Simulation summary

formula  symmetry  case  functional  energy relative to the unstrained cell [meV/atom]  mean in-plane stress, positive in tension [GPa]
trigonal Ga₂AlP₃  P3m1  -1% isotropic strain within the (0001) plane  CHGNet 0.3.0 (machine-learned potential)  1.285  -0.963